Computed values

| Crystal | Space group | Functional | Remark | Formation energy [eV atom⁻¹] |
|---|---|---|---|---|
| MoN2F4 | P-1, No. 2 | DFT-LDA | doubtful: it includes the strain energy of another functional's geometry | -1.72 |